Simulation summary

BeZnMg2Te4 in I-4 by HSE06 → ΔHf -0.78 eV atom⁻¹
zinc metasilicate in P4/mbm by HSE06 → calculated Eg (direct) 4.76 eV
Pa2PrO6 in P-3m1 by r²SCAN → average volume per atom 13.9 Å³ per atom
ZrHf2O6 in P42/mnm, O monovacancy by r2SCAN, against HSE06's band edges → EC − ED of the O vacancy 1.40 eV, min(ET − EV, EC − ET) for the deepest defect level 2.06 eV
Sn3Ca in Pm-3m by PBEsol → bulk modulus K 51 GPa
Cu2W4O13 in P-1 by r²SCAN → average volume per atom 14.6 Å³ per atom
nickel orthotitanate in Fd-3m, (1 0 0) surface by HSE06, as a correction to r2SCAN+U+rVV10 (remark: about 1.1 eV less on a face of like energy) → HSE06 ionisation potential (IP) 7.66 eV, HSE06 electron affinity of the most stable surface 3.73 eV
V5As4 in I4/m by r²SCAN (remark: the magnetic order is undecided) → maximum local magnetic moment 0.39 μB, μ0M 0.00 T, magnitude of the spin polarization at the Fermi level 0.00 %, energy change from FM to the most stable non-FM ordering -1 meV per magnetic atom